DFT results

r2SCAN meta-GGA run on Au6 Ba1 Ge2 (space group P4/mmm) finished: unscreened plasma energy of the conduction electrons = 4.95 eV, lowest plasmon frequency = 11.23 eV, negative of the ratio of the real to the imaginary part of the permittivity at 633 nm = 0.24, solar absorptance of an opaque sample = 37 %, fraction of daylight transmitted by a 10-nm-thick film = 22 %, energy width ΔE of the hyperbolic window = 0.00 eV
r2SCAN meta-GGA run on In1 La2 Ni4 Sn3 (space group P-4m2) finished: unscreened plasma energy of the conduction electrons = 4.10 eV, smallest eigenvalue of the unscreened plasma frequency tensor = 3.40 eV, lowest plasmon frequency = 13.08 eV, negative of the ratio of the real to the imaginary part of the permittivity at 633 nm = 0.13, solar absorptance of an opaque sample = 44 %, fraction of daylight transmitted by a 10-nm-thick film = 38 %